{"compound": "monoclinic HfO2(001) after amination, with bridge-bonded NH2 at 3.8 nm⁻² and bridge-bonded OH at 3.8 nm⁻²", "system": "Si atom (bonded to 4 F, and to O of the surface) of intact adsorbed SiF4, surface coverage 0.95 nm⁻²", "method": "HSE06 ΔSCF on r²SCAN+rVV10 geometries", "remark": "its lab check passed, but had no case like this; the surface is metastable, as it has a lower form", "EB(Si 2p3/2) (adsorbate-free surface E_vac = 0, calibrated to one experimental line) [eV]": 108.20}
{"compound": "B2Ta", "space_group": "P6/mmm, no. 191", "system": "Ga diffusion via vacancies, substituting for Ta, as a complex with a vacant Ta site", "method": "DFT (r2SCAN)", "net atomic charge of Ga from Bader analysis, lowest-energy state [e]": 0.71, "local magnetic moment on Ga in the most stable configuration [Bohr magnetons]": 0, "defect relaxation volume in the ground state [Å^3]": -0.4, "minimum Ga-B distance in the ground state [Å]": 2.00}
{"compound": "the gas-phase reaction Ru(acac)2(CO) + C6H5OH → RuH(OC6H5)(acac)2(CO)", "system": "second reactant: a molecular model of a phenolic hydroxyl; surface modeled: an oxidised carbon mask, or a resist; acac: acetylacetonate", "method": "transition-state theory with Eckart tunneling on ωB97M-V//ωB97X-D3(BJ)", "remark": "not checked against measurements; in ωB97M-V at 300 °C it's limited by the product's own Gibbs energy, so only an upper bound; a species has a lower, rearranged form; needs a change of spin, so may be far slower; a path in another spin may be far faster; the path may end in a higher isomer of the product; a species is a high-lying triplet, not what would really form", "common logarithm of the limiting high-pressure second-order rate constant in cm³/(molecule·s) at 100 °C via the singlet pathway": -39.5, "common logarithm of the limiting high-pressure second-order rate constant in cm³/(molecule·s) at 200 °C via the singlet pathway": -34.1, "common logarithm of the limiting high-pressure second-order rate constant in cm³/(molecule·s) at 300 °C via the singlet pathway": -30.6, "common logarithm of the limiting high-pressure second-order rate constant in cm³/(molecule·s) at 400 °C via the singlet pathway": -28.1}
{"compound": "gaseous Zn(OH)(Me-amd)", "system": "name: (N,N'-dimethylacetamidinato)(hydroxo)zinc", "method": "G0W0@ωB97X-D3(BJ)//ωB97X-D3(BJ)", "remark": "not checked against measurements", "EB of occupied level 14 (numbered from the HOMO, degenerate levels grouped) [eV]": 15.8, "EB of occupied level 15 (numbered from the HOMO, degenerate levels grouped) [eV]": 16.2, "EB of occupied level 16 (numbered from the HOMO, degenerate levels grouped) [eV]": 16.3, "EB of occupied level 17 (numbered from the HOMO, degenerate levels grouped) [eV]": 16.4, "EB of occupied level 18 (numbered from the HOMO, degenerate levels grouped) [eV]": 17.0, "EB of occupied level 19 (numbered from the HOMO, degenerate levels grouped) [eV]": 17.5}
{"compound": "reaction MoCp(CO)2(NO)* → Mo(cyclo[CCHCHCHCH])(CO)2(NO)* + H* on Mo(321) precovered with 10.8 H per nm²", "system": "simulation cell of 1.67 nm² in the surface plane", "method": "optB88-vdW//rev-vdW-DF2", "remark": "the same calculation in rev-vdW-DF2 missed its lab check on clean surfaces' barriers; an adsorbed state may be short-lived", "activation barrier relative to the adsorbed reactant [eV]": 1.74}
{"compound": "BP (F-43m) with 3.12% of the B atoms replaced by C (1.3×10²¹ cm⁻³)", "system": "periodically doped with neutral impurities, r2SCAN cell parameters from before doping, excluding SOC", "method": "DFT (r2SCAN)", "remark": "the same calculation in HSE06 missed its lab check; the mass is rough, as the band is strongly mixed", "m*e,opt [m0]": 0.433, "Drude plasma frequency [eV]": 2.07}
{"compound": "bare NiAl(110)", "system": "ordered monolayer of the phosphonic acid C6H2F5O3P (R-PO(OH)2 → RPO3H* + ½ H2, R = pentafluorophenyl), 4.33 molecules per nm², 2 per cell", "method": "BEEF-vdW on rev-vdW-DF2 geometries", "remark": "not checked against measurements", "ΔE_rxn per molecule (vs uncoated surface + gas, negative if favourable) [eV]": -1.94, "bare-substrate work function [eV]": 4.89}
{"compound": "clean (110) surface of tungsten", "system": "C atom (in C5H5; bonded to H and 2 C, and to 2 W of the surface) of the adsorbed product of the step CoCp2 → Co(C5H5)* + C5H5*, surface coverage 0.88 nm⁻²", "method": "RPBE ΔSCF on r²SCAN+rVV10 geometries", "remark": "not checked against measurements; the product may have lower forms", "XPS chemical shift of C 1s vs. C bonded to 4 H in CH4(g) (adsorbate-free surface work function added) [eV]": -1.86}
{"compound": "h-BN", "system": "(H_i + N_B) complex, at the measured lattice, charge -2, spin 1/2, about C1 symmetry, nucleus: B with 3 N at 1.43 to 1.44 Å, 2.39 Å from the atom with the most spin", "method": "DD-PBE0 on HSE06 geometries", "isotropic hyperfine parameter a for ¹¹B [MHz]": 29.5, "b(¹¹B) (A∥ = a + 2b) [MHz]": 5.60, "e²qQ/h for ¹¹B [MHz]": 4.11, "net unpaired spin inside the atomic Voronoi polyhedron [electrons]": 0.023}
{"compound": "amorphous phase of In-Ga-Zn-O with 4:1:1 cation stoichiometry", "system": "O atom (neighbours In at 2.19 Å (which has 5 O), In at 2.25 Å (5 O), In at 2.29 Å (5 O), In at 2.32 Å (6 O); 1.68 Å from the defect) at an O vacancy (charge +2; the missing O was bonded to 4 In; nearest metals In at 2.0 Å, In at 2.3 Å, In at 2.5 Å, In at 2.6 Å and In at 3.1 Å)", "method": "DFT (r2SCAN)", "remark": "such values missed their lab check; a learned potential made the glass; includes a lasting rearrangement of the glass", "¹⁷O NMR quadrupolar coupling parameter C_Q [MHz]": -0.98, "asymmetry parameter of the nuclear quadrupole interaction": 0.62}
{"compound": "H-covered Si(100)-p(2×1) with all dimers doubly occupied (one H per dimer Si)", "system": "O atom (in Cl2OV; bonded to V) of the adsorbed product of the step Si-H* + VOCl3 → Si-VOCl2* + HCl, surface coverage 0.85 nm⁻²", "method": "r²SCAN ΔSCF on r²SCAN+rVV10 geometries", "remark": "not checked against measurements; the product may have lower forms", "initial-state term of ΔEB(O 1s) relative to O attached to V in VOCl3 gas [eV]": -0.82}
{"compound": "SiH3CH3 adsorbed at 13.4 Si nm⁻² precoverage on the Ni-terminated δ-Ni2Si(100) surface (axes b<a<c)", "system": "simulation cell of 1.05 nm² in the surface plane", "method": "rev-vdW-DF2", "intramolecular C–H bond length of the adsorbed species [Å]": 1.10, "intramolecular C–Si bond length of the adsorbed species [Å]": 1.88, "max. Si-H bond length (adsorbate) [Å]": 1.50}
{"compound": "O4SiZr", "space_group": "I41/amd, no. 141", "system": "(H_i + F_O) complex, charge -1, spin 1/2, about C1 symmetry, nucleus: Si with 1 H at 1.46 Å, 3 O at 1.65 to 1.68 Å and 1 F at 1.96 Å, 3.63 Å from the atom with the most spin", "method": "r²SCAN on HSE06 geometries", "net unpaired spin inside the atomic Voronoi polyhedron [electrons]": 0.011}
{"compound": "sinoite (N2OSi2)", "system": "Bi_Si defect, charge 0, spin 1/2, about C1 symmetry, nucleus: Si with 1 O at 1.63 Å and 3 N at 1.68 to 1.72 Å, 4.67 Å from the atom with the most spin", "method": "r²SCAN on HSE06 geometries", "net unpaired spin inside the atomic Voronoi polyhedron [electrons]": 0.002}
{"compound": "sapphire (Al2O3)", "system": "(Y_Al + Ge_Al) complex, charge-state-specific ground-state geometry", "method": "DFT (r2SCAN)", "remark": "not checked against measurements", "lowest principal value of the force dipole tensor at defect charge q = -1, Fermi level at the top of the valence band (positive when it dilates the crystal) [eV]": 18.7, "second-largest principal value of the elastic dipole tensor Pij at q = -1 with the Fermi level at the valence band edge (positive sign for expansion) [eV]": 49.0, "most positive principal value of the elastic dipole tensor for charge state -1, Fermi level pinned at the VBM (positive for an expansive defect) [eV]": 51.2}
{"compound": "α-cristobalite SiO2(101) with 4.9 single silanols per nm²", "system": "C atom (in C10H10O3Y; bonded to H, 2 C and Y; C-C 1.41 to 1.42 Å, C-Y 2.61 Å; one of 7 alike) of the adsorbed product of the step O-Y(C5H5)2* + O3 → O-Y(C5H5)(C5H5O3)* (earlier: YCp3 binds at O-H and loses Cp as CpH), coverage 0.61 per nm²", "method": "PBEsol ΔSCF on r²SCAN+rVV10 geometries", "remark": "its lab check passed, but had no case like this; the product may have lower forms", "EB(C 1s) (adsorbate-free surface E_vac = 0, calibrated to one experimental line) [eV]": 289.59}
{"compound": "amorphous Ga-Zn-O with Ga:Zn = 5:1", "system": "O atom (bonded to 3 Ga; 3.64 Å from the defect) at an O vacancy (charge 0; the missing O was bonded to 3 Ga; nearest metals Ga at 1.6 Å, Ga at 1.7 Å, Ga at 2.3 Å, Ga at 3.2 Å and Ga at 3.3 Å)", "method": "DFT (r2SCAN)", "remark": "such values missed their lab check; a learned potential made the glass; includes a lasting rearrangement of the glass", "¹⁷O NMR quadrupolar coupling parameter C_Q [MHz]": 5.25, "asymmetry parameter of the nuclear quadrupole interaction": 0.38}
{"compound": "monoclinic O2Zr", "space_group": "P21/c, no. 14", "system": "(N_O + La_Zr) complex, charge +3, spin 1/2, on the O site with 3 Zr at a mean 2.09 Å, about C1 symmetry, nucleus: Zr with 7 O at 2.04 to 2.44 Å, 3.41 Å from the atom with the most spin", "method": "PBEsol on HSE06 geometries", "remark": "the isotropic part is numerically unsure by about 3 MHz; the isotropic part lacks core polarization", "isotropic hyperfine parameter a for zirconium-91 [MHz]": -8.40}
{"compound": "polar Pca2_1 HfO2(001) slab between the (110) faces of two tungsten electrodes shorted together", "system": "8 cation planes thick, bcc W strained to fit the film, abrupt single-domain model, polarization counted from cubic fluorite, with 1 O removed for each outermost cation at its top interface, at the top electrode", "method": "LDA on r²SCAN+rVV10 geometries", "remark": "the same calculation in r2SCAN+rVV10 missed its lab check; includes any change in the interface's bonding", "n-type Schottky barrier for P away from the electrode relative to P toward it [eV]": 0.83}
{"compound": "CuCl(110)", "system": "reaction Cu* + Cl* + C2H6(g) → Cu(C2H5)* + HCl(g) at a top Cu atom (originally bonded to 3 Cl), 1.60 nm² cell", "method": "ωB97M-V//r²SCAN+rVV10", "remark": "not checked against measurements; the whole slab distorted, so it may not be the real surface", "ΔE_rxn for the ligand-uptake step [eV]": 2.07}
{"compound": "amorphous In-Zn-O with In:Zn = 5:1", "system": "O atom (bonded to 3 In at 2.08 to 2.12 Å), defect-free, melt-quenched sample 6", "method": "LAK on r²SCAN geometries", "remark": "such values missed their lab check; a learned potential made the glass", "¹⁷O NMR quadrupolar coupling parameter C_Q [MHz]": 3.66}
{"compound": "pre-reaction complex of the gas-phase protolysis MoO2(NH2)Br + NH3 → MoO2(NH2)2 + HBr", "system": "singlet spin state", "method": "ωB97X-D3(BJ)", "entropy relative to the separated reactants at 298 K and 1 bar [J/(mol K)]": -145.3, "sum of Hirshfeld charges on the atoms of the first reactant [e]": -0.23}
{"compound": "loss of one H atom from adsorbed CH3CH2OH to the Ru(0001) surface, leaving CH2CH2OH* and H*, at a CO precoverage of 9.8 per nm²", "system": "simulation cell of 1.02 nm² in the surface plane", "method": "optB88-vdW//rev-vdW-DF2", "remark": "the same calculation in rev-vdW-DF2 missed its lab check on clean surfaces' barriers", "activation barrier relative to the adsorbed reactant [eV]": 1.25, "Ea,rev (from separately adsorbed products) [eV]": 1.05, "TS energy shift, covered minus clean surface, gas-referenced [eV]": 0.24}
{"compound": "reaction of SiF3-N(SiH3)2 (cluster model of silicon nitride) with H2O2 in water that cleaves the Si-N bond of the cluster while leaving the O-O bond of H2O2 intact", "system": "extra explicit waters: 3, etchant: 1 M, mechanism: associative", "method": "r²SCAN-D4/SMD//B3LYP-D4", "remark": "this method missed its lab check", "G(reactant complex) − G(separated reactants) at 25 °C [kJ mol⁻¹]": 27.4, "ΔG_TS1 relative to the sum of the isolated reactants (Si–O bond making, T = 25 °C) [kJ mol⁻¹]": 40.7, "free energy of intermediate 1 (adduct) at 25 °C with respect to the separated reactants [kJ mol⁻¹]": 12.9, "G_rel of the 2nd TS (H transfer, 25 °C, reference: reactants at infinite separation) [kJ mol⁻¹]": 50.9, "relative free energy at 25 °C of the adduct formed as the second intermediate, with the sum of the isolated reactants set to zero [kJ mol⁻¹]": 11.0, "ΔG‡ for H transfer via TS3 measured from the separated reactants at 25 °C [kJ mol⁻¹]": 28.9}
{"compound": "zinc-blende AsGa", "space_group": "F-43m, no. 216", "system": "(Te_As + O_As) complex, charge +1, spin 1/2, about C1 symmetry, nucleus: As with 4 Ga at 2.44 to 2.46 Å, 2.46 Å from the atom with the most spin", "method": "r²SCAN on HSE06 geometries", "remark": "this charge is never the stable one", "quadrupole coupling constant e²qQ/h of ⁷⁵As [MHz]": 18.0, "net unpaired spin inside the atomic Voronoi polyhedron [electrons]": 0.050}
{"compound": "cubic Sc2O3", "space_group": "Ia-3", "system": "N on O's site, net spin 0 μB at charge +1 and 1 μB at charge 0", "method": "HISS", "remark": "a lower electronic state was found; the carrier changes its orbital on the way; one vibration describes it poorly; from an extrapolated curve; such barriers missed their lab check, and real ones can be far lower", "classical electron-capture energy barrier from the crossing of the configuration-coordinate curves, initial charge +1 [eV]": 0.01}
{"compound": "amorphous In-Zn oxide (In:Zn = 1:1)", "system": "In atom (neighbours O at 2.13, 2.15, 2.21, 2.22 and 2.28 Å; H at 1.93 Å; nearest metal Zn at 3.13 Å; 1.92 Å from the defect) at an O vacancy holding one H (charge +1; as H on metal; the missing O was bonded to 3 In; nearest metals In at 1.9 Å, In at 2.3 Å, In at 2.6 Å, Zn at 3.3 Å and Zn at 3.3 Å)", "method": "DFT (r2SCAN)", "remark": "not checked against measurements; a learned potential made the glass; includes a lasting rearrangement of the glass; without the cell's charged background, about 0.2 eV higher per unit of positive charge; with the core hole its sign may differ", "In 1s XPS binding energy shift (initial-state approximation) referenced to the mean of all In sites in the defect-free film [eV]": 0.05, "initial-state In 1s core-level binding energy shift relative to the same atom in the defect-free structure [eV]": 0.18}
{"compound": "clean (10-10)-oriented AlN surface", "system": "reacted W(CO)6 (split into C6O5W (on Al and N) and O (on Al)), surface coverage 1.08 nm⁻²", "method": "r²SCAN on r²SCAN+rVV10 geometries", "remark": "other products may be lower", "change in vacuum level on adsorption (after minus before) [eV]": 0.43}
{"compound": "a shorted capacitor of polar (Pca21) Hf0.5Zr0.5O2 (001) between RuAl(110) electrodes", "system": "8 cation planes thick, ordered alloy, CsCl-type RuAl strained to fit the film, abrupt single-domain model, polarization counted from cubic fluorite, with 1/2 F added for each outermost cation at its top interface, polarized away from the top interface", "method": "LDA on r²SCAN+rVV10 geometries", "remark": "not checked against measurements", "electron barrier shift ΔΦe at the upper interface (nonstoichiometric minus stoichiometric) [eV]": -0.07}
{"compound": "β-Si3N4", "space_group": "P63/m", "system": "P on Si's site next to P on Si's site, net spin 1 μB at charge +1 and 0 μB at charge 0, in a metastable form at charge +1", "method": "HISS", "remark": "it has rearranged away from the named sites; one charge is never the lowest (negative U); such values missed their lab check", "emission FWHM at 0 K for electron capture in charge state +1 [eV]": 0.74, "spectral width of the emission at T = 0 K (h⁺ capture, initial q = 0) [eV]": 0.64}
{"compound": "amorphous In-Ga-O with In:Ga = 2:1", "system": "O atom (bonded to 4 In; 3.19 Å from the defect) at an O vacancy (charge +2; the missing O was bonded to 2 In and 1 Ga; nearest metals Ga at 2.0 Å, In at 2.3 Å, In at 2.5 Å, Ga at 2.7 Å and In at 3.0 Å)", "method": "LAK on r²SCAN geometries", "remark": "such values missed their lab check; a learned potential made the glass", "¹⁷O NMR quadrupolar coupling parameter C_Q [MHz]": -2.10}
{"compound": "the aqueous reaction HF + Ti(OH)3(OSiF3) → SiF4 + Ti(OH)4", "system": "undissociated molecules at 1 mol/L in pure water, no explicit solvent", "method": "DLPNO-CCSD(T)/CBS//B3LYP-D4 plus ωB97M-V/SMD solvation", "remark": "checked against only a few measurements; the continuum hydrates HF too weakly", "free energy of reaction ΔGr (T = 25 °C) [kJ mol⁻¹]": 4.2}